Computed values

## free-standing (110) slab of tetragonal (P42/nmc) ZrO2 with 6 cation layers, reference cell for hkl: 3.6 × 3.6 × 5.2 Å, adsorbate loading per face: 1 HCl per 26 Å²
r2SCAN+rVV10 results
remark: not checked against measurements; the film left that phase as it relaxed, and what it became depends on the search
slab energy in excess of the bulk crystal and free HCl at 0 K, divided by the total area of both surfaces: 0.443 J m-2
energy measured from the monoclinic (P21/c) bulk and a reservoir of free HCl at 0 K: 182.9 meV per cation
[E(slab + n HCl) − E(bare slab) − n E(HCl)]/n: -2.796 eV

## substrate-free HfO2 film with a thickness of 8 cation layers, cut parallel to the (101) plane of the polar Pca21 crystal, polar axis ∥ c, 3 O_ads (peroxide)/36 Å² on each face
r2SCAN on r2SCAN+rVV10 geometries results
remark: not checked against measurements; includes the effect of the field from its faces' net charge; it may have no barrier to the lower form; only metastable
slab energy in excess of the bulk crystal and free O2 at 0 K, divided by the total area of both surfaces: 2.530 J m-2
energy measured from the monoclinic (P21/c) bulk and a reservoir of free O2 at 0 K: 780.0 meV per cation
peroxide formation energy per added O, referenced to the clean slab and O2 (negative = exothermic): 0.327 eV

## free-standing wurtzite (P6_3mc) GaN(0001) slab with 3 cation layers, bare, faces named by its polarization as cut
LDA on r2SCAN+rVV10 geometries results
remark: not checked against measurements; the film left that phase as it relaxed, and what it became depends on the search
surface excess energy per unit area relative to the parent crystal, averaged over both sides: 1.872 J m-2
energy relative to bulk wurtzite (P63mc): 684.0 meV per cation
E_vac(P+ face) − E_vac(P− face): 0.00 eV

## free-standing wurtzite (P6_3mc) ZnO(0001) slab with 4 cation layers, bare, faces named by its polarization as cut
PBEsol on r2SCAN+rVV10 geometries results
remark: not checked against measurements; the film left that phase as it relaxed, and what it became depends on the search
surface excess energy per unit area relative to the parent crystal, averaged over both sides: 1.137 J m-2
energy relative to bulk wurtzite (P63mc): 320.7 meV per cation
E_vac(P+ face) − E_vac(P− face): 0.00 eV